{"compound": "monoclinic SrGeSe3", "space_group": "No. 12", "system": "(001) face, 18.8 Å film", "method": "PET-MAD-S 1.6 (machine-learned potential)", "surface energy [J/m²]": 0.20}